First-principles data

compound & space group & functional & formation energy per atom [eV/atom] \\
\hline
rhombohedral LaPtPdIn & R3m & PBEsol & -0.8 \\